Calculated properties

compound & symmetry & system & expt. & functional & remark & low-frequency dielectric constant \\
\hline
rubidium hexafluorostannate (Rb2SnF6) & P-3m1, #164 & keeping the Rb2GeF6 lattice & - & GGA-PBE & - & 6 \\
Ge2 N8 Si3 Sn1 & Pm, #6 & under uniaxial strain of +2% in the [001] direction & - & GGA-PBE & - & 10 \\
hexagonal gallium(III) nitride & - & ε_biax = +1% in the (0001) plane & unstrained GaN (wurtzite, P63mc): static permittivity 8.9 & GGA-PBEsol & - & 11 \\
yttria (Y2O3) & R-3c, #167 & - & Y2O3 (Ia-3): static permittivity 15 (approximate value) & GGA-PBE & - & 17 \\
CdHgZn2S4 & P3m1 & -3% biaxial strain in the (0001) plane & - & GGA-PBE & doubtful & 12 \\
ScAlO3 & R3m & - & - & PBE+D3(BJ) & - & 27 \\
Hf1 O8 Si1 Sn2 & Cmmm, #65 & +3% equibiaxial strain in (001), other strain components zero & - & GGA-PBEsol & - & 22 \\
Al3P2As & P3m1 & - & - & GGA-PBEsol & - & 11 \\
bismuth trichloride (BiCl3) & C2/m, #12 & - & - & PBE+D3(BJ) & - & 11 \\
greenockite (cadmium sulphide) & - & ε_biax = +1.6% in the (0001) plane & unstrained CdS (P63mc): static permittivity 9.4 (low frequency) & GGA-PBE & doubtful & 10 \\
monoclinic ZrO2 & P21/c & at 7.5 GPa & ZrO2 (monoclinic, P21/c) at ambient pressure: static permittivity 25 & GGA-PBEsol & - & 19 \\
C2 K2 Pd1 & P-3m1, #164 & ε_biax = -0.75% in the (10-10) plane & - & GGA-PBEsol & - & 12 \\
Cu2 Ga1 In1 O4 & P-3m1, #164 & - & - & GGA-PBE & doubtful & 10 \\
ZnTe & F-43m & +3% uniaxial strain along [110] & unstrained ZnTe (cubic, F-43m): static permittivity 10.4 (300 K) & GGA-PBE & doubtful & 12 \\
Cd1 I8 Na6 & Fm-3m, #225 & - & - & GGA-PBEsol & - & 7 \\
LaCuOSe & P4/nmm & -1% uniaxial strain along [100] & - & GGA-PBEsol & - & 20 \\